DFT results

## Cu₂Pr₂O₅ (#55), temperature: 300
r²SCAN+U results
remark: without scattering by spins
lattice thermal conductivity in its best direction at 300 K by the Boltzmann equation in r2SCAN+U: 3.14 W/(m K)
mean lattice thermal conductivity with one isotope of each element at 300 K by the Boltzmann equation in r2SCAN+U: 2.42 W/(m K)
lattice thermal conductivity along a at 300 K by the Boltzmann equation in r2SCAN+U: 2.07 W/(m K)
lattice thermal conductivity along b at 300 K by the Boltzmann equation in r2SCAN+U: 1.98 W/(m K)
lattice thermal conductivity along c at 300 K by the Boltzmann equation in r2SCAN+U: 3.14 W/(m K)